DFT results

- W2Re in P-3m1: DFT (r2SCAN) density 19.75 g/cm³, energy above competing phases 71 meV/atom, cohesive energy 7.76 eV/atom, states at Fermi level 0.71 per eV per atom
- PtZn in P213: a learned potential, which relaxed it where DFT didn't volume, as a learned potential alone relaxes it 14.36 Å³ per atom, formation energy, as a learned potential alone relaxes it -0.506 eV per atom, energy above rivals, as a learned potential alone relaxes it 128 meV per atom